SrZn₃ [R3̄m, #166] | GGA-PBEsol (remark: without LO-TO splitting) | ω_max(Γ): 202 cm⁻¹
Pd₈Al₂Sb [C2/m, #12] | GGA-PBEsol (remark: without LO-TO splitting) | ω_max(Γ): 337 cm⁻¹
V₅Mn₆Ge [Cmmm, #65] | GGA-PBEsol (remark: without LO-TO splitting) | ω_max(Γ): 368 cm⁻¹
Pt2AgB [R3m] | PET-MAD-S 1.6 (machine-learned potential) (remark: without LO-TO splitting) | ω_max(Γ): 470 cm⁻¹
Nb₅Ru₆Pt [Immm, #71] | PET-OMAD-S (machine-learned potential) (remark: without LO-TO splitting) | ω_max(Γ): 253 cm⁻¹
Ca₂SnTe₃ [P3̄m1, #164] | PET-OMat-S (machine-learned potential) (remark: without LO-TO splitting) | ω_max(Γ): 209 cm⁻¹
In₄GaNAs₄ [I4̄, #82] | PET-OMat-S (machine-learned potential) (remark: without LO-TO splitting) | ω_max(Γ): 447 cm⁻¹
Sb₆S₄Te₅ [C2/m, #12] | PET-MAD-S 1.6+D3(BJ) (machine-learned potential) (remark: without LO-TO splitting) | ω_max(Γ): 245 cm⁻¹
ordered Rb₀.₅K₀.₅ZnP [P3̄m1, #164] | GGA-PBEsol (remark: without LO-TO splitting) | ω_max(Γ): 323 cm⁻¹
Ti₆PtGe₂ [P6̄2m, #189] | PET-OMat-S (machine-learned potential) (remark: without LO-TO splitting) | ω_max(Γ): 289 cm⁻¹
MgCo₄Ga₃ [R3̄m, #166] | PET-OMat-S (machine-learned potential) (remark: without LO-TO splitting) | ω_max(Γ): 347 cm⁻¹
Co₂Ni₃Cu₂ [I4mm, #107] | GGA-PBEsol (remark: without LO-TO splitting) | ω_max(Γ): 292 cm⁻¹
Y4Ga2N [I4/mmm] | PET-OMat-S (machine-learned potential) (remark: without LO-TO splitting) | ω_max(Γ): 434 cm⁻¹
Mn₂Fe₃ [C2/m, #12] | MEAM (force field) (remark: without LO-TO splitting) | ω_max(Γ): 262 cm⁻¹
CoGa₂ [Cmcm, #63] | PET-OMat-S (machine-learned potential) (remark: without LO-TO splitting) | ω_max(Γ): 266 cm⁻¹
Sr₈Ca [I4/mmm, #139] | PET-OMat-S (machine-learned potential) (remark: without LO-TO splitting) | ω_max(Γ): 109 cm⁻¹
CoNi₃Al₃ [Imm2, #44] | MACE-MPA-0 (machine-learned potential) (remark: without LO-TO splitting) | ω_max(Γ): 347 cm⁻¹
Ag₂Te₂S [C2/m, #12] | r²SCAN (remark: without LO-TO splitting) | ω_max(Γ): 308 cm⁻¹
LaScTiIr₂ [I4̄m2, #119] | GGA-PBEsol (remark: without LO-TO splitting) | ω_max(Γ): 297 cm⁻¹
ordered Ag₂Te₀.₅Se₂.₅ [I4/m, #87] | PET-OMat-S (machine-learned potential) (remark: without LO-TO splitting) | ω_max(Γ): 151 cm⁻¹
Mg₃Y₃AgZn₂ [P6̄2m, #189] | GGA-PBEsol (remark: without LO-TO splitting) | ω_max(Γ): 259 cm⁻¹
TiW₄ [I4/m, #87] | EAM (force field) (remark: without LO-TO splitting) | ω_max(Γ): 290 cm⁻¹
Y2SnN [R-3m] | GGA-PBEsol (remark: without LO-TO splitting) | ω_max(Γ): 407 cm⁻¹
TaPd₈ [I4/mmm, #139] | EAM (force field) (remark: without LO-TO splitting) | ω_max(Γ): 182 cm⁻¹
ordered Cd₀.₈Hg₀.₂Te [Cm, #8] | PET-OMat-S (machine-learned potential) (remark: without LO-TO splitting) | ω_max(Γ): 140 cm⁻¹
Pt2GeSi [Pmc21] | MACE-MPA-0 (machine-learned potential) (remark: without LO-TO splitting) | ω_max(Γ): 348 cm⁻¹
CaRhN [P4/mmm, #123] | GGA-PBEsol (remark: without LO-TO splitting) | ω_max(Γ): 840 cm⁻¹
BaNi2Si [R-3m] | MACE-MPA-0 (machine-learned potential) (remark: without LO-TO splitting) | ω_max(Γ): 326 cm⁻¹
Ca₂CdI₆ [P3̄1m, #162] | MACE-MPA-0+D3(BJ) (machine-learned potential) (remark: without LO-TO splitting) | ω_max(Γ): 181 cm⁻¹
Ca₅Zn₄Ga [P4/mmm, #123] | PET-OMat-S (machine-learned potential) (remark: without LO-TO splitting) | ω_max(Γ): 171 cm⁻¹
Mn₂GaGe [I4mm, #107] | MACE-MPA-0 (machine-learned potential) (remark: without LO-TO splitting) | ω_max(Γ): 258 cm⁻¹
ZrPtPd₂ [Cmcm, #63] | GGA-PBEsol (remark: without LO-TO splitting) | ω_max(Γ): 207 cm⁻¹